- NaZnP (space group P63/mmc): r2SCAN crystal density 3.32 g/cm3, energy above the lowest-energy combination of other phases -104 meV atom⁻¹, cohesive energy per atom 2.53 eV/atom
- Zr2CuN3 (space group Pnma), no spin: r2SCAN crystal density 6.64 g/cm3, cohesive energy per atom 6.26 eV/atom
- HfPdBi2O6 (space group P21/c): r2SCAN+rVV10 formation energy per atom -1.91 eV/atom
- ZnBe2P2 (space group P-4m2): HSE06 calculated energy band gap 0.32 eV
- MgCo2O3 (space group P4/mmm): r2SCAN+U V/N 9.6 A^3/atom
- Heusler MnFe2Si, (100) slab: r2SCAN surface energy per unit area 2.23 J/m2
- Fe2MnAl (space group I4/mmm): r2SCAN V/N 12.6 A^3/atom
- Ga2YLaO6 (space group C2/c): r2SCAN crystal density 5.38 g/cm3, cohesive energy per atom 5.97 eV/atom